Computed values

the gas-phase reaction InFCl2 → InFCl + Cl
functional: PBE0-D3(BJ)
d(In-Cl) to the leaving ligand in the reactant: 2.287 Å
Wiberg-Mayer bond order to the leaving group (total): 0.95
relaxed force constant of the cleaved bond, before cleavage: 238 N/m
Σq_Bader over the atoms of the leaving ligand, reactant state: -0.53 e
D<sub>e</sub> (frozen fragment geometries): 357 kJ mol⁻¹

gas-phase reaction In(CF3)Cl2 → In(CF3)Cl + Cl
functional: PBE0-D3(BJ)
d(In-Cl) to the leaving ligand in the reactant: 2.304 Å
Wiberg-Mayer bond order to the leaving group (total): 0.93
relaxed force constant of the cleaved bond, before cleavage: 223 N/m
Σq_Bader over the atoms of the leaving ligand, reactant state: -0.56 e
D<sub>e</sub> (frozen fragment geometries): 371 kJ mol⁻¹